A Ga atom (bonded to 4 O; 3.64 Å from the defect) at an O vacancy (charge +2; the missing O was bonded to 2 In and 1 Ga; nearest metals In at 2.2 Å, Ga at 2.3 Å, In at 2.4 Å, In at 3.3 Å and Ga at 3.6 Å) in InGaZnO4 in a low-density amorphous state at 5.53 g/cm³ was studied in r2SCAN (remark: such values missed their lab check; a learned potential made the glass), where its ⁷¹Ga QCC (C_Q) equals 17.5 MHz and its asymmetry parameter η of the electric field gradient tensor equals 0.59.
A Ga atom (bonded to 4 O; 3.44 Å from the defect) at an O vacancy holding one H (charge -1; as H on metal; the missing O was bonded to 1 In and 2 Zn; nearest metals Zn at 1.6 Å, Zn at 1.9 Å, In at 2.0 Å, Zn at 3.0 Å and Zn at 3.1 Å) in amorphous In-Ga-Zn oxide (In:Ga:Zn = 1:1:2) was studied in r2SCAN (remark: such values missed their lab check; a learned potential made the glass; it may ionize in a larger cell; metals trap two of the electrons, and in HSE06 such forms are almost never as stable as charge +1), where its ⁷¹Ga QCC (C_Q) equals 15.2 MHz and its asymmetry parameter η of the electric field gradient tensor equals 0.41.
A Ga atom (bonded to 5 O at 1.88 to 2.12 Å) in amorphous InGaO_x (In/Ga = 3/1) (defect-free quenched configuration #1) was studied in r2SCAN (remark: such values missed their lab check; a learned potential made the glass), where its ⁷¹Ga QCC (C_Q) equals -17.8 MHz and its asymmetry parameter η of the electric field gradient tensor equals 0.83.
Within r2SCAN, a Ga atom (bonded to 5 O; 2.46 Å from the defect) at an O vacancy (charge +2; the missing O was bonded to 3 Ga; nearest metals Ga at 2.4 Å, Ga at 2.5 Å, Ga at 2.6 Å, Ga at 3.5 Å and Ga at 3.5 Å) in amorphous Ga2O3 (remark: such values missed their lab check; a learned potential made the glass; includes a lasting rearrangement of the glass) is found to have a ⁷¹Ga QCC (C_Q) of 22.8 MHz and an asymmetry parameter η of the electric field gradient tensor of 0.75.
A Ga atom (bonded to 4 O at 1.84 to 1.87 Å) (the lower in coupling of 2 such) in amorphous phase of In-Ga-Zn-O with 2:2:1 cation stoichiometry (defect-free quenched configuration #5) was studied in LAK on r2SCAN geometries (remark: such values missed their lab check; a learned potential made the glass), where its ⁷¹Ga QCC (C_Q) equals -10.1 MHz.
A Ga atom (bonded to 5 O at 1.84 to 2.04 Å) in amorphous Ga-Zn oxide (Ga:Zn = 5:1) (defect-free, quenched sample 2) was studied in LAK on r2SCAN geometries (remark: such values missed their lab check; a learned potential made the glass; the sign means little, as η is near 1), where its ⁷¹Ga QCC (C_Q) equals -8.5 MHz.
A Ga atom (bonded to 5 O; 3.93 Å from the defect) at an O vacancy holding two H (charge 0; as two H on metals; the missing O was bonded to 2 In, 1 Ga and 1 Zn; nearest metals In at 1.6 Å, Ga at 1.8 Å, Zn at 2.7 Å, In at 3.3 Å and Ga at 3.8 Å) in amorphous phase of In-Ga-Zn-O with 1:3:2 cation stoichiometry was studied in LAK on r2SCAN geometries (remark: such values missed their lab check; a learned potential made the glass; the structure isn't a minimum in HSE06; includes a lasting rearrangement of the glass; the sign means little, as η is near 1), where its ⁷¹Ga QCC (C_Q) equals 20.5 MHz.
A Ga atom (bonded to 4 O at 1.81 to 1.91 Å) in amorphous InGaO_x (In/Ga = 1/1) (defect-free quenched configuration #2) was studied in HSE06 on r2SCAN geometries (remark: such values missed their lab check; a learned potential made the glass), where its ⁷¹Ga QCC (C_Q) equals -20.5 MHz.